Crystal & Space group & System & Method & Remark & Result \\
\hline
ScInS3 & - & neutral Sc vacancy in a sheet, 20-atom cell, from the pure elements & HSE & doubtful: the cell, or its vacuum, may be too small for this result & energy of formation 7.84 eV \\
monoclinic InGaPSb & Cm & (010) slab, 8.5 Å film & MS-B86bl & doubtful: it includes the strain energy of another functional's geometry & specific surface energy 0.39 J/m^2 \\
rhombohedral LiLa2FeO6 & R-3 & bismuth substitutional on iron (Bi_Fe), 1 in 4 & r2SCAN+rVV10 & not the ground state & total magnetic moment per cell 9 μ_B; maximum spin magnetic moment on a single atom 2.462 μ_B \\
trigonal Ga6P3AsSb2 & P3m1 & neutral vacant gallium site (Va_Ga) (site 4 of 6), 36-atom cell & mBEEF & doubtful: the moment doesn't fit the electron count, so bands are partly filled on this k-mesh & total magnetic moment per cell 1.75 μ_B; maximum spin magnetic moment on a single atom 0.233 μ_B \\